Computed values

- reaction Nb(Cp)* → Nb* + (Cp)* on Si-terminated NbSi2(10-12): harmonic transition-state theory on rev-vdW-DF2 (remark: this method missed its lab check on barriers; a much lower path may exist; DFT didn't follow the whole path) log10 kf(200 °C) in s⁻¹ -19.9, log10 kf(300 °C) in s⁻¹ -14.2, log10 kf(400 °C) in s⁻¹ -10.1